DFT results

We ran DD-PBE0 on HSE06 geometries on Na on Ga's site in zinc-blende GaAs (space group F-43m) (charge -1, spin 1/2, about C3v symmetry, nucleus: Na with 4 As at 2.65 to 2.68 Å, part of the defect, 2.68 Å from the atom with the most spin) (remark: the isotropic part lacks core polarization) and found that its isotropic ²³Na hyperfine coupling a is 9.52 MHz and its axial ²³Na hyperfine coupling b (A∥ = a + 2b) is 7.97 MHz.